DFT results

According to RPBE//r2SCAN+rVV10, the etch step (*O)2SiF2 + CF3(g) → (*O)SiF2(CF3) + *O• (CF3• breaking the Si-O back bond, from the Si side) on amorphous SiO2 with 4.1 F per nm² (at a site with one Si that starts bonded to F at 1.56, F at 1.58, O at 1.60 and O at 1.61 Å, whose 1.61 Å bond breaks, 1.45 nm² cell) (remark: r2SCAN+rVV10 missed its lab check on barriers; a lower path may exist; one patch of a glass that a learned potential made; one site of one small amorphous model; semilocal DFT tends to lower or remove radicals' barriers; the surface is metastable, as it has a lower form) has an activation energy from the adsorbed state of 2.73 eV, an E(TS) − E(separated reactants) of 2.87 eV, a reverse barrier of -0.03 eV and an overall activation barrier ΔE‡ (largest uphill difference between any state and a subsequent one) of 2.90 eV. At the RPBE//r2SCAN+rVV10 level, the etch step (*Si)(*SiH)2SiH + HF(g) → (*Si)(*SiH)2SiF + H2(g) (HF replacing H) on Si(110), with one H on each top Si atom (1.25 nm² cell) (remark: r2SCAN+rVV10 missed its lab check on barriers) shows an activation energy from the adsorbed state of 1.46 eV, an E(TS) − E(separated reactants) of 1.45 eV and an E(TS) − E(adsorbed products) of 2.28 eV.